Zr5Ti3Au2Ag2 (space group Imm2) was studied in r2SCAN meta-GGA, where its mean nearest-neighbour (NN) distance of titanium for a coordination number of 12 equals 3.036 Å.

Within r2SCAN meta-GGA, Cr4Ta4Ti3Hf (space group No. 10) is found to have a mean nearest-neighbour (NN) distance of titanium for a coordination number of 12 of 2.766 Å and a mean nearest-neighbour (NN) distance of hafnium for a coordination number of 12 of 2.805 Å.

Pt3Al3NbTi (space group No. 25) was studied in r2SCAN meta-GGA, where its mean nearest-neighbour (NN) distance of titanium for a coordination number of 12 equals 2.793 Å.

Within r2SCAN meta-GGA, TaTi2Ni3Al18 (space group C2) is found to have a mean nearest-neighbour (NN) distance of titanium for a coordination number of 12 of 2.788 Å and a mean nearest-neighbour (NN) distance of tantalum for a coordination number of 12 of 2.784 Å.

Ni9Nb4Ti2 (space group No. 8) was studied in r2SCAN meta-GGA, where its mean nearest-neighbour (NN) distance of titanium for a coordination number of 12 equals 2.661 Å and its mean nearest-neighbour (NN) distance of niobium for a coordination number of 12 equals 2.674 Å.